Simulation summary

CrFe7 [Fm-3m, No. 225] by r²SCAN => plasma frequency 3.59 eV, rms Fermi velocity 2.72 ×10⁵ m/s, resistivity times mean free path 14.1 ×10⁻¹⁶ Ω m², spin polarisation of current 21 %